ZnIn4P4Se in R3m / SevenNet-0 (machine-learned potential) / bulk modulus K: 55 GPa
Sc$_6$Ag$_2$Ga$_3$Sn in No. 107 / MACE-MPA-0 (machine-learned potential) / bulk modulus K: 68 GPa
Fe$_8$Ag in No. 139 / MACE-MPA-0 (machine-learned potential) / bulk modulus K: 164 GPa
ordered In$_{0.6}$Ga$_{0.4}$P$_{0.4}$Sb$_{0.6}$ in No. 5 / PET-MAD-S 1.6 (machine-learned potential) / bulk modulus K: 53 GPa